PET-OMat-S (machine-learned potential) predicts that monoclinic Mg₃MnO₄ in C2/m (uniaxial [001] strain of +0.75%) has a strain energy per atom of 0.451 meV/atom and a uniaxial normal stress (compression negative) of 1.860 GPa. PET-OMAD-S (machine-learned potential) gives monoclinic Cu₃Ni₃Sn₂ in Pm ([010], [001] shear strain component = +3%) a strain energy per atom of 2.039 meV/atom and a shear component of the stress tensor of 1.666 GPa. GGA-PBE gives monoclinic InO₇ScSi₂ in C2 (uniaxial [010] strain of +1%) a strain energy per atom of 0.521 meV/atom and a uniaxial normal stress (compression negative) of 1.391 GPa. PET-OMat-S (machine-learned potential) predicts that C15 ZrZn2 in Fd-3m (-1% uniaxial strain along [001]) has a strain energy per atom of 0.763 meV/atom and a uniaxial normal stress (compression negative) of -1.449 GPa. PET-OMAD-S (machine-learned potential) predicts that tetragonal HfN₂Ti in P4/mmm ([100], [001] shear strain component = +1.2%) has a strain energy per atom of 0.582 meV/atom and a shear component of the stress tensor of 1.471 GPa. WC predicts that LiNaO in P4/nmm (-1.6% biaxial strain in the (001) plane) has a strain energy per atom of 2.041 meV/atom and an average in-plane stress (tensile positive) of -1.974 GPa. PBE+D3 gives Cu2ZnSnSe4 in I-42m (+1.5% biaxial strain in the (100) plane) a strain energy per atom of 1.864 meV/atom and an average in-plane stress (tensile positive) of 0.965 GPa. PET-OMat-S (machine-learned potential) gives orthorhombic Ge₄NbSi₄VW₂ in Pmmm ([010], [100] shear strain component = +6.75%) a strain energy per atom of 15.06 meV/atom and a shear component of the stress tensor of 5.006 GPa.